First-principles data

an extra Cu atom in hydrogenated amorphous silicon carbide (SiC:H) with 42% H, charge +1, mean over cells by DD-PBE0 on r²SCAN geometries (remark: not checked against measurements; the glass is a bond-switching model) -> barrier to diffuse 10 Å from its lowest-energy site 1.44 eV
extra Cu atom in FSG dielectric (SiOF) (7% F), charge 0, mean over cells by PBEsol on r²SCAN geometries (remark: not checked against measurements; the glass is a bond-switching model) -> barrier to diffuse 10 Å from its lowest-energy site 0.29 eV